Computed values

| formula | symmetry | case | theory | remark | E_form [eV/atom] |
|---|---|---|---|---|---|
| hexagonal Nb₄GaC₃ | #194 | - | r²SCAN | - | -0.7 |
| LaYAuZn | P4mm | - | vdW-DF-C09 | doubtful: it includes the strain energy of another functional's geometry | -0.5 |
| trigonal Sr₂Ca₄La | #156 | - | MACE-MPA-0 (machine-learned potential) | - | 0.0 |
| monoclinic CaV₃O₈ | #12 | - | HSE06 | doubtful: it includes the strain energy of another functional's geometry | -2.6 |
| rhombohedral RbNa₂Au₃BiSb | #160 | - | PBEsol | - | -0.3 |
| NiVO4 | C2/m | - | PBEsol | doubtful | -1.7 |
| hexagonal Ni₆TiSiGe₃ | #187 | - | r2SCAN-L | doubtful: it includes the strain energy of another functional's geometry | -0.4 |
| monoclinic ordered Sn₀.₂₅Ge₀.₇₅SSe₀.₅Te₀.₅ | #8 | - | LDA | doubtful: it includes the strain energy of another functional's geometry | -0.2 |
| ScHfIrCu | F-43m | - | vdW-DF-cx | doubtful: it includes the strain energy of another functional's geometry | -0.7 |
| Ba2Au5Ga | I4mm | - | PBEsol | - | -0.5 |
| tetragonal CoPtCu₂ | #119 | - | MACE-MPA-0 (machine-learned potential) | - | 0.0 |
| NiIn2 | Fddd | - | HSE06 | doubtful: it includes the strain energy of another functional's geometry | -0.2 |
| Cs2IrFCl5 | I4mm | - | r2SCAN+D3(BJ) | - | -1.7 |
| monoclinic Nb₂Mo₃S₇Se₃ | #8 | freestanding sheet, 1L | rVV10 | - | -0.8 |
| LaSc3O6 | R3 | - | HSE06 | - | -3.7 |
| YScAs | P4/nmm | - | optB86b-vdW | doubtful: it includes the strain energy of another functional's geometry | -1.1 |